Simulation summary

We ran r2SCAN+rVV10 and r2SCAN on MgZnSnSe₄ [#82] and found that its maximum thickness-shear electromechanical coupling coefficient k² is 1.7 %, its maximum effective transverse piezoelectric stress constant of a clamped thin film is 0.20 C/m² and its maximum harvesting FOM (e_31,f)²/(ε_0ε_r) is 0.5 GPa.

When sillenite-type bismuth silicon oxide is calculated with r2SCAN, the maximum thickness-shear electromechanical coupling coefficient k² is 3.5 %, the maximum effective transverse piezoelectric stress constant of a clamped thin film is 0.77 C/m² and the maximum harvesting FOM (e_31,f)²/(ε_0ε_r) is 1.3 GPa.

When AgCuFe₂O₄ [#187] is calculated with r2SCAN+U and HSE06, the maximum thickness-shear electromechanical coupling coefficient k² is 0.0 %, the maximum effective transverse piezoelectric stress constant of a clamped thin film is 0.00 C/m² and the maximum harvesting FOM (e_31,f)²/(ε_0ε_r) is 0 GPa.

When SrAg₂GeSeS₃ [#1] is calculated with r2SCAN, the maximum thickness-shear electromechanical coupling coefficient k² is 3.7 %, the maximum effective transverse piezoelectric stress constant of a clamped thin film is 0.38 C/m² and the maximum harvesting FOM (e_31,f)²/(ε_0ε_r) is 1.0 GPa.

We ran r2SCAN+rVV10 and r2SCAN on InPSe₂S₂ [#5] and found that its maximum thickness-shear electromechanical coupling coefficient k² is 1.9 %, its maximum effective transverse piezoelectric stress constant of a clamped thin film is 0.28 C/m² and its maximum harvesting FOM (e_31,f)²/(ε_0ε_r) is 0.86 GPa.

We ran r2SCAN on Pb₂(BO₃)Br [#150] and found that its maximum thickness-shear electromechanical coupling coefficient k² is 0.4 %, its maximum effective transverse piezoelectric stress constant of a clamped thin film is 0.15 C/m² and its maximum harvesting FOM (e_31,f)²/(ε_0ε_r) is 0.2 GPa.

When Bi₂Se₂S [#160] is calculated with r2SCAN+rVV10 and r2SCAN, the maximum thickness-shear electromechanical coupling coefficient k² is 0.7 %, the maximum effective transverse piezoelectric stress constant of a clamped thin film is 0.38 C/m² and the maximum harvesting FOM (e_31,f)²/(ε_0ε_r) is 0.2 GPa.

When ordered ZnGe₀.₅Si₀.₅P₂ [#82] is calculated with r2SCAN, the maximum thickness-shear electromechanical coupling coefficient k² is 0.0 %, the maximum effective transverse piezoelectric stress constant of a clamped thin film is 0.09 C/m² and the maximum harvesting FOM (e_31,f)²/(ε_0ε_r) is 0.1 GPa.

When BeCN₂ [#8] is calculated with r2SCAN+rVV10 and r2SCAN, the maximum thickness-shear electromechanical coupling coefficient k² is 2.7 %, the maximum effective transverse piezoelectric stress constant of a clamped thin film is 0.45 C/m² and the maximum harvesting FOM (e_31,f)²/(ε_0ε_r) is 3.8 GPa.

When K₂ZnP₄O₁₂ [#9] is calculated with r2SCAN, the maximum thickness-shear electromechanical coupling coefficient k² is 1.7 %, the maximum effective transverse piezoelectric stress constant of a clamped thin film is 0.23 C/m² and the maximum harvesting FOM (e_31,f)²/(ε_0ε_r) is 0.78 GPa.

We ran r2SCAN on Ti₂FeNiSb₂ [#160] and found that its maximum thickness-shear electromechanical coupling coefficient k² is 9.1 %, its maximum effective transverse piezoelectric stress constant of a clamped thin film is 1.85 C/m² and its maximum harvesting FOM (e_31,f)²/(ε_0ε_r) is 11.7 GPa.

We ran r2SCAN+rVV10 and r2SCAN on ordered Mg₀.₅Cd₀.₅Te [#115] and found that its maximum thickness-shear electromechanical coupling coefficient k² is 1.1 %, its maximum effective transverse piezoelectric stress constant of a clamped thin film is 0.14 C/m² and its maximum harvesting FOM (e_31,f)²/(ε_0ε_r) is 0.2 GPa.

We ran r2SCAN on bismuth titanate [#7] and found that its maximum thickness-shear electromechanical coupling coefficient k² is 35.2 %, its maximum effective transverse piezoelectric stress constant of a clamped thin film is 3.90 C/m² and its maximum harvesting FOM (e_31,f)²/(ε_0ε_r) is 20.7 GPa.

When βI-lithium cobalt silicate is calculated with r2SCAN+U and HSE06, the maximum thickness-shear electromechanical coupling coefficient k² is 9.1 %, the maximum effective transverse piezoelectric stress constant of a clamped thin film is 0.72 C/m² and the maximum harvesting FOM (e_31,f)²/(ε_0ε_r) is 8.1 GPa.

When Na3BeAlSi2O8 [P21212] is calculated with r2SCAN, the maximum thickness-shear electromechanical coupling coefficient k² is 0.1 %, the maximum effective transverse piezoelectric stress constant of a clamped thin film is 0.07 C/m² and the maximum harvesting FOM (e_31,f)²/(ε_0ε_r) is 0.1 GPa.

We ran r2SCAN+U and HSE06 on Bi₄FeAl₇O₁₈ [#3] and found that its maximum thickness-shear electromechanical coupling coefficient k² is 0.0 %, its maximum effective transverse piezoelectric stress constant of a clamped thin film is 0.06 C/m² and its maximum harvesting FOM (e_31,f)²/(ε_0ε_r) is 0.04 GPa.

When NiCoV₄O₁₂ [#1] is calculated with r2SCAN+U and HSE06, the maximum thickness-shear electromechanical coupling coefficient k² is 0.1 %, the maximum effective transverse piezoelectric stress constant of a clamped thin film is 0.10 C/m² and the maximum harvesting FOM (e_31,f)²/(ε_0ε_r) is 0.14 GPa.

When LiMnFeF₆ [#150] is calculated with r2SCAN+U and HSE06, the maximum thickness-shear electromechanical coupling coefficient k² is 0.8 %, the maximum effective transverse piezoelectric stress constant of a clamped thin film is 0.24 C/m² and the maximum harvesting FOM (e_31,f)²/(ε_0ε_r) is 0.82 GPa.

We ran r2SCAN on ordered Ga₀.₇₅Al₀.₂₅N [#6] and found that its maximum thickness-shear electromechanical coupling coefficient k² is 2.6 %, its maximum effective transverse piezoelectric stress constant of a clamped thin film is 0.68 C/m² and its maximum harvesting FOM (e_31,f)²/(ε_0ε_r) is 5.1 GPa.

When Zr11VO24 [P1] is calculated with r2SCAN+U and HSE06, the maximum thickness-shear electromechanical coupling coefficient k² is 0.6 %, the maximum effective transverse piezoelectric stress constant of a clamped thin film is 0.37 C/m² and the maximum harvesting FOM (e_31,f)²/(ε_0ε_r) is 0.74 GPa.

We ran r2SCAN+U and HSE06 on MgSc₂VO₆ [#1] and found that its maximum thickness-shear electromechanical coupling coefficient k² is 3.4 %, its maximum effective transverse piezoelectric stress constant of a clamped thin film is 0.82 C/m² and its maximum harvesting FOM (e_31,f)²/(ε_0ε_r) is 3.6 GPa.

We ran r2SCAN+rVV10 and r2SCAN on HgCd2SeS2 [Cmc21] and found that its maximum thickness-shear electromechanical coupling coefficient k² is 4.6 %, its maximum effective transverse piezoelectric stress constant of a clamped thin film is 0.47 C/m² and its maximum harvesting FOM (e_31,f)²/(ε_0ε_r) is 2.0 GPa.

We ran r2SCAN on Zr₂RuPdBi₂ [#122] and found that its maximum thickness-shear electromechanical coupling coefficient k² is 4.0 %, its maximum effective transverse piezoelectric stress constant of a clamped thin film is 0.96 C/m² and its maximum harvesting FOM (e_31,f)²/(ε_0ε_r) is 3.6 GPa.

When B₃AsO₆ [#5] is calculated with r2SCAN, the maximum thickness-shear electromechanical coupling coefficient k² is 14.6 %, the maximum effective transverse piezoelectric stress constant of a clamped thin film is 0.97 C/m² and the maximum harvesting FOM (e_31,f)²/(ε_0ε_r) is 4.9 GPa.

When Ag2GeS3 [Cc] is calculated with r2SCAN, the maximum thickness-shear electromechanical coupling coefficient k² is 9.1 %, the maximum effective transverse piezoelectric stress constant of a clamped thin film is 0.51 C/m² and the maximum harvesting FOM (e_31,f)²/(ε_0ε_r) is 2.8 GPa.

When sulvanite-type copper tantalum selenide [#215] is calculated with r2SCAN, the maximum thickness-shear electromechanical coupling coefficient k² is 1.0 %, the maximum effective transverse piezoelectric stress constant of a clamped thin film is 0.14 C/m² and the maximum harvesting FOM (e_31,f)²/(ε_0ε_r) is 0.3 GPa.

We ran r2SCAN+U and HSE06 on CaVSi₄O₁₁ [#33] and found that its maximum thickness-shear electromechanical coupling coefficient k² is 0.3 %, its maximum effective transverse piezoelectric stress constant of a clamped thin film is 0.05 C/m² and its maximum harvesting FOM (e_31,f)²/(ε_0ε_r) is 0.06 GPa.

When KGa3 [I-4m2] is calculated with r2SCAN, the maximum thickness-shear electromechanical coupling coefficient k² is 0.2 %, the maximum effective transverse piezoelectric stress constant of a clamped thin film is 0.12 C/m² and the maximum harvesting FOM (e_31,f)²/(ε_0ε_r) is 0.06 GPa.

When CaV2O4 [C2221] is calculated with r2SCAN+U and HSE06, the maximum thickness-shear electromechanical coupling coefficient k² is 0.0 %, the maximum effective transverse piezoelectric stress constant of a clamped thin film is 0.13 C/m² and the maximum harvesting FOM (e_31,f)²/(ε_0ε_r) is 0.11 GPa.

When Mg3CdS4 [P-43m] is calculated with r2SCAN, the maximum thickness-shear electromechanical coupling coefficient k² is 4.7 %, the maximum effective transverse piezoelectric stress constant of a clamped thin film is 0.31 C/m² and the maximum harvesting FOM (e_31,f)²/(ε_0ε_r) is 1.6 GPa.

We ran r2SCAN on ordered BeGe₀.₅Si₀.₅N₂ [#82] and found that its maximum thickness-shear electromechanical coupling coefficient k² is 0.1 %, its maximum effective transverse piezoelectric stress constant of a clamped thin film is 0.11 C/m² and its maximum harvesting FOM (e_31,f)²/(ε_0ε_r) is 0.2 GPa.

We ran r2SCAN and HSE06 on BaCu₄TiO(PO₄)₄ [#90] and found that its maximum thickness-shear electromechanical coupling coefficient k² is 0.0 %, its maximum effective transverse piezoelectric stress constant of a clamped thin film is 0.00 C/m² and its maximum harvesting FOM (e_31,f)²/(ε_0ε_r) is 0 GPa.